Compound & Symmetry & System & Method & M_tot per cell [μ_B] & Largest local magnetic moment (spin contribution) [μ_B] \\
\hline
monoclinic ordered YIn0.5Al0.5N2 & Pm & neutral vacant indium site, 32-atom cell & vdW-DF & 3 & 0.589 \\